DFT results

1. cubic Cs2PbGeI6 (Fm-3m): r2SCAN meta-GGA C44 6.30 GPa, Poisson's ratio (Hill) 0.275, aggregate compressional wave velocity VP 2.591 km s⁻¹, aggregate shear-wave velocity VS 1.443 km s⁻¹, Debye characteristic temperature from elastic data 133.3 K